DFT results

Calculations on Mn$_2$VAl$_3$ (P4/mmm, No. 123) with PBEsol yield a magnetic moment of 0.82 μB/atom.